r2SCAN with HSE06 band edges predicts that an indium vacancy (V_In) in Ra₂In₂O₅ in Ima2 (site 4b at 0.25 0.56 0.02) (remark: further charges may be stable) has a transition level above valence band (-1/-3) of 1.53 eV and a transition level below conduction band (-1/-3) of 0.36 eV.
HSE06 predicts that interstitial arsenic (Asᵢ) in HfAs₂O₇ in P2₁/c (remark: further charges may be stable) has a transition level above valence band (-1/-2) of 4.95 eV, a transition level below conduction band (-1/-2) of 1.29 eV, a transition level above valence band (-2/-3) of 5.79 eV and a transition level below conduction band (-2/-3) of 0.45 eV.
HSE06 gives O vacancy in BaY2Si2O7F2 in P-1 (site 2i at 0.29 0.55 0.64) (remark: further charges may be stable) a transition level above valence band (+2/0) of 3.60 eV, a transition level below conduction band (+2/0) of 3.33 eV, a transition level above valence band (0/-1) of 6.22 eV and a transition level below conduction band (0/-1) of 0.71 eV.
r2SCAN with HSE06 band edges gives an interstitial nitrogen atom (Nᵢ) in bixbyite In₂O₃ (remark: further charges may be stable) a transition level above valence band (+2/+1) of 1.64 eV, a transition level below conduction band (+2/+1) of 0.95 eV, a transition level above valence band (+1/0) of 2.19 eV and a transition level below conduction band (+1/0) of 0.41 eV.